Fe<sub>3</sub>Sb<sub>2</sub> (space group R-3m, no. 166) was studied in r²SCAN+rVV10, where its volume per atom equals 16.8 Å3/atom.
Within r²SCAN, Ti2MoCr (space group Pmma) is found to have an E<sub>form</sub> of -0.02 eV per atom.